Computed values

* AgInSn (F-43m): PBEsol lowest optical phonon at the zone centre (negative if imaginary) 69.59 cm⁻¹
* spinel CdCr2S4 (Fd-3m, No. 227), spins ferromagnetic: LAK (remark: doubtful: it includes the strain energy of another functional's geometry) formation energy -1.03 eV per atom
* B2 HfRu (Pm-3m, No. 221): SCAN elastic constant C44 92.89 GPa, Poisson's ratio (Hill average) 0.279, longitudinal speed of sound in a polycrystal 5.098 km/s, transverse speed of sound in a polycrystal 2.825 km/s, elastic Debye temperature 368.6 K
* ordered Mg0.5Zn0.5GeO3 (R3, No. 146), +2.4% uniaxial strain along [11-20], other dimensions held: PBEsol mean distance to the nearest neighbour 1.915 Å, shortest distance from Zn to its first shell of neighbours 1.993 Å, longest distance from Zn to its first shell of neighbours 2.012 Å
* CdF2, sheet, +1.6% uniaxial strain along a shortest lattice vector: PBE lowest optical phonon at the zone centre (negative if imaginary) 222.9 cm⁻¹
* Hf2ZrVTe8 (P-3m1, No. 164): vdW-DF-cx magnetic moment 0.11 μB per atom
* stannite Cu2HgGeS4 (I-42m, No. 121): optB88-vdW (remark: doubtful: the gap is so narrow that the bands may be crossed or inverted) calculated band gap 0.05 eV; vs experiment: Cu2HgGeS4 (high-temperature orthorhombic, Pmn21): band gap = 1.6 eV
* BaSrNb2O6 (Fm-3m): PBEsol density 6.354 g/cm³, mean distance to the nearest neighbour 2.190 Å, lattice constant a 8.091 Å, mean distance from the Nb site to its 6 nearest neighbours 2.023 Å